Computed values

Formula	Symmetry	Theory	Result
Ga2Co2LaB	P4/mmm	r2SCAN	resistivity–mean free path product along the worst axis 30.4 ×10⁻¹⁶ Ω m²; transport spin polarization P_t 76 %
Ir2RhFe5	I4/mmm	r2SCAN	resistivity–mean free path product along the worst axis 18.5 ×10⁻¹⁶ Ω m²; transport spin polarization P_t 77 %
Os5Sc2B4	Pbam	r2SCAN	resistivity–mean free path product along the worst axis 95.1 ×10⁻¹⁶ Ω m²
In4PtBa	Pmma	r2SCAN	resistivity–mean free path product along the worst axis 31.2 ×10⁻¹⁶ Ω m²